An O atom (neighbours Ga at 1.85 Å (which has 3 O), In at 2.23 Å (5 O), In at 2.27 Å (6 O); 3.12 Å from the defect) at an O vacancy with one H 2.6 Å away (charge 0; as H on metal; the missing O was bonded to 2 In and 1 Ga; the metals nearest to the vacant site are Ga at 1.9 Å, In at 2.3 Å, In at 2.3 Å, Ga at 3.0 Å and In at 3.4 Å) in amorphous In-Ga oxide (In:Ga = 3:1) was studied in LAK on r2SCAN geometries (remark: a learned potential made the glass; this form is never the stable one in HSE06), where its net s spin on the atom (in its PAW sphere) equals 0.006 electrons and its net p spin on the atom (in its PAW sphere) equals 0.078 electrons.

a single N adatom on the Ir(110) surface was studied in transition-state theory on r2SCAN+rVV10 with PBEsol's prefactor (remark: this method missed its lab check on barriers; the program warned about an electronic state; the slab's magnetism may be an artefact), where its rate per path of hopping in the second easiest direction (25 °C) equals 7.6e-09 s⁻¹, its rate per path of hopping in the second easiest direction (100 °C) equals 0.00013 s⁻¹, its rate per path of hopping in the second easiest direction (250 °C) equals 9.2 s⁻¹ and its rate per path of hopping in the second easiest direction (400 °C) equals 4500 s⁻¹.

Within LDA on r2SCAN+rVV10 geometries, a shorted capacitor of polar (Pca21) Hf0.5Zr0.5O2 (001) between O-ended RuO2(100) electrodes (8 cation planes thick, ordered alloy, rutile RuO2 strained to fit the film, abrupt single-domain model, polarization counted from cubic fluorite, with 1 O removed for each outermost cation at its top interface, polarized toward the top interface) (remark: the same calculation in HSE06 missed its lab check; an electrode reconstructed) is found to have an electron barrier (interface that the polarization points away from) of 3.01 eV, an electron barrier (interface that the polarization points toward) of 2.00 eV, a hole barrier (interface that the polarization points away from) of 0.99 eV and a hole barrier (interface that the polarization points toward) of 2.00 eV.

an added Mg atom in a-Na2Si2O5 (charge 0, mean over cells' lowest sites) was studied in DFT (r2SCAN) (remark: a learned potential made the glass), where its Bader charge of Mg equals 1.75 e and its net spin moment equals 0.0 μB.

gaseous ZnCl(iPr-amd) (name: chloro(N,N'-diisopropylacetamidinato)zinc) was studied in binary-encounter-Bethe (BEB) theory on G0W0 levels//ωB97X-D3(BJ) (remark: not checked against measurements), where its total electron-impact ionization cross section at 10 eV equals 0.313 Å², its total electron-impact ionization cross section at 12 eV equals 1.21 Å², its total electron-impact ionization cross section at 15 eV equals 4.32 Å², its total electron-impact ionization cross section at 20 eV equals 11.2 Å², its total electron-impact ionization cross section at 30 eV equals 21.4 Å² and its total electron-impact ionization cross section at 50 eV equals 30.1 Å².

Within RPBE//rev-vdW-DF2, the reaction HCOOH* → HCOO* + H* on Ru(0001) precovered with 1.3 chd per nm² (1.59 nm² cell, chd: 1,3-cyclohexadiene) (remark: the search may have missed a lower arrangement of the layer; the clean surface's cell may differ in width) is found to have an energy of the transition state less that on the clean surface, both relative to the gas of 0.03 eV.

Within B3LYP-D4/C-PCM with 12 explicit outer waters, aqueous-phase [Zn(C2H2N3)(C2H3N3)(H2O)4]+ (octahedral, singlet, ligand bound by 2 ring N, protonated at ring N; ligand, in any protonation state: 1,2,4-triazole) is found to have a mean bond length from Zn to the ligand's ring N of 2.128 Å, a mean bond length from Zn to water of 2.177 Å, a number of hydrogen bonds donated to the outer waters of 8 and a number of hydrogen bonds accepted from the outer waters of 5.

A Ga atom (neighbours O at 1.85, 1.96, 1.97 and 2.19 Å; H at 1.60 Å; nearest metal Ga at 3.04 Å; 1.6 Å from the defect) at interstitial H (charge -1; as H on metal; nearest metals Ga at 1.6 Å, Zn at 2.1 Å, In at 2.8 Å, Zn at 3.0 Å and Zn at 3.2 Å) in amorphous phase of In-Ga-Zn-O with 1:2:1 cation stoichiometry was studied in r2SCAN ΔSCF (remark: not checked against measurements; a learned potential made the glass; usually not the lowest form at this charge; without the cell's charged background, about 0.2 eV higher per unit of positive charge), where its core-level Ga 2p binding-energy shift (relative to its element's mean in the defect-free film) equals -0.29 eV.